First-principles data

ordered Mg0.5Cd0.5Pd (space group P4/mmm, #123) was studied in DFT (PBEsol), where its phonon-limited resistivity at 300 K along the best direction equals 3.58 μΩ cm, its ratio of the highest to the lowest resistivity by direction equals 1.80, its phonon-limited resistivity at 77 K by Ziman's formula equals 0.95 μΩ cm, its Drude lifetime of the electrons at 300 K equals 30.4 fs, its plasma energy in PBEsol equals 5.62 eV and its resistivity at 300 K of a square wire 8 nm wide equals 14.2 μΩ cm.
Within DFT (r2SCAN), YbHgSn (space group P63mc, #186) is found to have a phonon-limited resistivity at 300 K along the best direction of 33.56 μΩ cm.
Ni2CuAgSn4 (space group P-3m1, #164) was studied in DFT (PBEsol), where its phonon-limited resistivity at 300 K along the best direction equals 6.75 μΩ cm, its ratio of the highest to the lowest resistivity by direction equals 2.55, its phonon-limited resistivity at 77 K by Ziman's formula equals 1.58 μΩ cm, its rise of the phonon-limited resistivity with temperature at 300 K equals 0.35 % per K, its Drude lifetime of the electrons at 300 K equals 14.2 fs and its plasma energy in PBEsol equals 6.38 eV.
Within DFT (PBEsol), TaPd2 (space group Immm, #71) is found to have a phonon-limited resistivity at 300 K along the best direction of 10.71 μΩ cm, a ratio of the highest to the lowest resistivity by direction of 2.54, a phonon-limited resistivity at 77 K by Ziman's formula of 2.41 μΩ cm, a rise of the phonon-limited resistivity with temperature at 300 K of 0.35 % per K, a Drude lifetime of the electrons at 300 K of 11.4 fs and a plasma energy in PBEsol of 5.62 eV.
Within DFT (PBEsol), Y2SiBr (space group P63/mmc, #194) is found to have a phonon-limited resistivity at 300 K along the best direction of 25.38 μΩ cm, a ratio of the highest to the lowest resistivity by direction of 9.47, a phonon-limited resistivity at 77 K by Ziman's formula of 6.37 μΩ cm, a rise of the phonon-limited resistivity with temperature at 300 K of 0.36 % per K, a Drude lifetime of the electrons at 300 K of 11.3 fs and a plasma energy in PBEsol of 3.45 eV.
Within DFT (PBEsol), ScNiPH (space group P-6m2) is found to have a phonon-limited resistivity at 300 K along the best direction of 17.64 μΩ cm, a ratio of the highest to the lowest resistivity by direction of 1.92, a phonon-limited resistivity at 77 K by Ziman's formula of 3.26 μΩ cm, a rise of the phonon-limited resistivity with temperature at 300 K of 0.41 % per K, a Drude lifetime of the electrons at 300 K of 9.5 fs and a plasma energy in PBEsol of 4.45 eV.
CoNiP (space group P4/nmm) was studied in DFT (PBEsol), where its phonon-limited resistivity at 300 K along the best direction equals 26.35 μΩ cm, its ratio of the highest to the lowest resistivity by direction equals 1.43, its phonon-limited resistivity at 77 K by Ziman's formula equals 5.41 μΩ cm, its rise of the phonon-limited resistivity with temperature at 300 K equals 0.36 % per K, its Drude lifetime of the electrons at 300 K equals 19.5 fs and its plasma energy in PBEsol equals 2.93 eV.
Within DFT (PBEsol), MgRh2Sn (space group Fm-3m) is found to have a phonon-limited resistivity at 300 K along the best direction of 7.69 μΩ cm, a ratio of the highest to the lowest resistivity by direction of 1.00, a phonon-limited resistivity at 77 K by Ziman's formula of 1.23 μΩ cm, a rise of the phonon-limited resistivity with temperature at 300 K of 0.36 % per K, a Drude lifetime of the electrons at 300 K of 29.4 fs and a plasma energy in PBEsol of 4.65 eV.
YGa2 (space group P6/mmm, #191) was studied in DFT (r2SCAN), where its phonon-limited resistivity at 300 K along the best direction equals 23.10 μΩ cm, its ratio of the highest to the lowest resistivity by direction equals 2.00, its phonon-limited resistivity at 77 K by Ziman's formula in r2SCAN equals 5.55 μΩ cm, its rise of the phonon-limited resistivity with temperature at 300 K in r2SCAN equals 0.348 % per K, its Drude lifetime of the electrons at 300 K in r2SCAN equals 7.7 fs and its plasma energy in r2SCAN equals 4.78 eV.
Within DFT (PBEsol), BaCoIrGe2 (space group I-4m2, #119) is found to have a phonon-limited resistivity at 300 K along the best direction of 14.33 μΩ cm, a ratio of the highest to the lowest resistivity by direction of 2.53, a phonon-limited resistivity at 77 K by Ziman's formula of 4.44 μΩ cm, a rise of the phonon-limited resistivity with temperature at 300 K of 0.35 % per K, a Drude lifetime of the electrons at 300 K of 24.8 fs and a plasma energy in PBEsol of 2.87 eV.
KZn4SnAs2 (space group P-6m2, #187) was studied in DFT (PBEsol), where its phonon-limited resistivity at 300 K along the best direction equals 33.36 μΩ cm, its ratio of the highest to the lowest resistivity by direction equals 217.25, its phonon-limited resistivity at 77 K by Ziman's formula equals 11.06 μΩ cm, its rise of the phonon-limited resistivity with temperature at 300 K equals 0.34 % per K, its Drude lifetime of the electrons at 300 K equals 9.7 fs and its plasma energy in PBEsol equals 3.18 eV.
Within DFT (PBEsol), LiRh2Al (space group Fm-3m) is found to have a phonon-limited resistivity at 300 K along the best direction of 6.83 μΩ cm, a ratio of the highest to the lowest resistivity by direction of 1.00, a phonon-limited resistivity at 77 K by Ziman's formula of 1.06 μΩ cm, a rise of the phonon-limited resistivity with temperature at 300 K of 0.37 % per K, a Drude lifetime of the electrons at 300 K of 12.4 fs and a plasma energy in PBEsol of 7.60 eV.